First-principles data

* In-Ga-Zn oxide (amorphous, 1:3:2 metal atomic ratio), O atom (bonded to 1 In, 1 Ga and 1 Zn; 2.98 Å from the defect) at interstitial H (charge -1; as H on metal; nearest metals Ga at 1.8 Å, Zn at 1.8 Å, Zn at 2.8 Å, In at 2.9 Å and Ga at 3.1 Å): LAK on r²SCAN geometries (remark: such values missed their lab check; a learned potential made the glass; usually not the lowest form at this charge) electric quadrupole coupling constant C_Q of the O-17 nucleus 4.89 MHz
* Si dangling bond (backed by three Si) with B in place of the Si near the interface of SiO2 on Si0.75Ge0.25(001) strained to Si, at a depth of 0.8 Å in the Si0.75Ge0.25 from interface 2: TASK (remark: one site in one model; the same calculation in HSE06 missed its lab check) ε(0/-1) − E_VBM, Si0.75Ge0.25 0.45 eV
* 4H-SiC (P63mc) with a substitutional O concentration of 3.0×10²¹/cm³ (6.25% of C lattice sites), q = 0 dopants repeated periodically, hexagonal site bonded to 4 Si, r2SCAN lattice constants of the undoped host, Cₛ site symmetry, spin-orbit omitted: r²SCAN (remark: not checked against measurements; the structure may be peculiar to so small a cell; another form is close in energy, and other methods may prefer it; one dopant per cell can't show mixed charge states) number of delocalized host-band carriers per dopant atom 0.00
* H-covered In0.5Ga0.5P(001)-2×2, reaction Ga(C2H5)3(g) + H* → Ga(C2H5)2* + C2H6(g) (exchange with a surface group; the molecule's C atom bonds to the surface group's H atom, and the rest of the molecule stays on the surface) at a surface P atom, a single H on every dimer, surface cell of 1.28 nm²: transition-state theory on rev-vdW-DF2//r²SCAN+rVV10 (remark: not checked against measurements; one random arrangement of the alloy) log₁₀ of the first-order rate constant for reaction from the adsorbed state, in s⁻¹, at 400 °C 6.4, log₁₀ of the first-order rate constant for reaction from the adsorbed state, in s⁻¹, at 550 °C 7.6, log₁₀ of the first-order rate constant for reaction from the adsorbed state, in s⁻¹, at 700 °C 8.4